P_In-v_In in zinc-blende InP [F4̄3m] (charge -1, atom: P with 4 P at 2.18 to 2.26 Å, part of the defect) was studied in r2SCAN ΔSCF (remark: such values missed their lab check, which had only other elements; one k-point can split like atoms by about 0.3 eV), where its core-level P 2p binding-energy shift (relative to the perfect crystal) equals 2.91 eV, its initial-state part of the P 2p shift (relative to the perfect crystal) equals 2.72 eV and its final-state (screening) part of the P 2p shift (relative to the perfect crystal) equals 0.19 eV. Cd_Ga-O_P in zinc-blende GaP (charge 0, atom: P with 3 Ga at 2.32 to 2.35 Å and 1 Cd at 2.50 Å, 2.5 Å from the defect) was studied in HSE06 ΔSCF on r2SCAN geometries (remark: such values missed their lab check, which had only other elements; one k-point can split like atoms by about 0.3 eV), where its core-level P 2p binding-energy shift (relative to the perfect crystal) equals -0.40 eV.